Calculated properties

the reaction Ru(Me-amd)* + O* → Ru(CH3NC(CH3)NCH2)* + OH* on Ru(10-11) (Me-amd: N,N'-dimethylacetamidinate) was studied in optB88-vdW//rev-vdW-DF2 (remark: this method puts whole depositions too far uphill), where its reaction energy for separately adsorbed reactants and products equals 0.24 eV.